Calculated properties

| crystal | system | theory | remark | result |
|---|---|---|---|---|
| gas-phase reaction InF3(thf) → InF3 + THF | thf: tetrahydrofuran | CCSD(T)//PBE0-D3(BJ) | - | BDE_298 130.7 kJ/mol |
| fluorinated (111)-oriented slab of bixbyite In$_2$O$_3$ with 3.4 × 10¹⁴ fluorine atoms per cm² | reaction In* + 3 F* + PMe3(g) → In vacancy + InF3(PMe3)(g) at a top In atom (originally bonded to 3 O and 3 F), surface area of 1.78 nm² per cell | RPBE//r²SCAN+rVV10 | not checked against measurements | overall reaction energy per atom removed 2.57 eV |